Computed values

GAM predicts that WAlO4 in Cmmm has an electronic density of states near the Fermi level (within about 0.4 eV) of 0.211 states/eV per atom.